Computed values

- SnTiMn2O6 (R3, no. 146): hybrid DFT (HSE06) net spin moment 0.00 μ_B/atom
- vanadium(II) chloride (C2/m, no. 12), (001) biaxial strain, ε = -2%: DFT (LDA) net spin moment 0.00 μ_B/atom
- CoRh (Fd-3m, no. 227): DFT (PBE) net spin moment 1.11 μ_B/atom
- MnCu3Sb2 (P4mm, no. 99): DFT (r2SCAN) net spin moment 0.69 μ_B/atom
- Co3Au3Sn2 (R-3m): AM05 net spin moment 0.47 μ_B/atom
- CrCl3, sheet, +2% biaxial strain in its plane: DFT (LDA) net spin moment 0.75 μ_B/atom
- Cu2Ni3Co2 (Cm, no. 8), uniaxial strain ε = +0.8% along [001]: DFT (PBEsol) net spin moment 0.68 μ_B/atom
- Sr4Y2Ni2O9 (Fmmm): DFT (r2SCAN) net spin moment 0.00 μ_B/atom